DFT results

| Compound | Space group | System | Functional | Remark | Result |
|---|---|---|---|---|---|
| BiHgPSr$_2$ | P2$_1$/m | neutral Bi vacancy defect (Vac$_{\mathrm{Bi}}$), simulation box of 30 atoms | HSE | - | calculated E$_{gap}$ (HOMO-LUMO) 0.000 eV |
| H$_4$Mn$_2$O$_9$P$_2$S | P1 | large pair separation | r2SCANh | not the ground state | calculated E$_{gap}$ (HOMO-LUMO) 1.536 eV; M$_{tot}$ per cell 16 μB; maximum spin magnetic moment on a single atom 3.852 μB |